First-principles data

[transition-state theory on rev-vdW-DF2//r²SCAN+rVV10] amorphous Si3N4 functionalized with NH2 (4.3/nm²) and NH (4.3/nm²), etch step (*N)2(*NH)Si(NH2) + HF(g) → (*N)(*NH)SiF(NH2) + *NH (HF breaking the Si-N back bond (to *N)), Si site with initial Si-N bond lengths of 1.71, 1.71, 1.81 and 1.85 Å, cleavage of the 1.85 Å bond, 1.16 nm² surface cell (remark: r2SCAN+rVV10 missed its lab check on barriers; a higher saddle may lie on the way; its edge-sharing tetrahedra may be unusually reactive; one patch of a glass that a learned potential made; one site of one small amorphous model; the surface is metastable, as it has a lower form): log10 of the rate of crossing the barrier in s⁻¹ (from the gas at 1 Torr, per free site, 250 °C) = -2.4, log10 of the rate of crossing the barrier in s⁻¹ (from the gas at 1 Torr, per free site, 600 °C) = -0.3, log10 of the rate constant of crossing the barrier in s⁻¹ (from the adsorbed state, 25 °C) = -10.6, log10 of the rate constant of crossing the barrier in s⁻¹ (from the adsorbed state, 250 °C) = -0.5, log10 of the rate constant of crossing the barrier in s⁻¹ (from the adsorbed state, 600 °C) = 4.9
[LAK on r²SCAN geometries] amorphous multicomponent oxide with In, Ga and Zn cations in a mole ratio of 2:3:1, Zn atom (bonded to 4 O at 1.92 to 2.01 Å), defect-free, melt-quenched sample 6 (remark: such values missed their lab check; a learned potential made the glass): quadrupole coupling C_Q of ⁶⁷Zn = -18.0 MHz
[r²SCAN+rVV10//rev-vdW-DF2] AlH2(dmap) adsorbed on Ni(111), dmap: 1-dimethylamino-2-propoxide (remark: the same calculation in rev-vdW-DF2 missed its lab check; some starts fell apart, so it may be short-lived): adsorption energy (negative if bound) = -2.74 eV, formation energy (against Al(s), CH4(g), H2O(g), NH3(g) and H2(g)) = 1.55 eV
[r²SCAN+rVV10] SiO2(101) (α-cristobalite, 4.9 single silanols/nm²), reaction Mg-O-H* + ZrCl4 → Mg-O-ZrCl3* + HCl (next cycle's ligand exchange; following O-H* + MgCp2 → O-Mg(C5H5)* + CpH and then O-Mg(C5H5)* + H2O → O-Mg(OH)* + CpH; the grafted Mg is bonded to two O and one OH of the surface), cell area 1.63 nm² (remark: the reference surface relaxed to a lower form; the starting fragment isn't quite the equation's; the surface rearranged as it relaxed): length of the new Zr-O bond in the product = 1.85 Å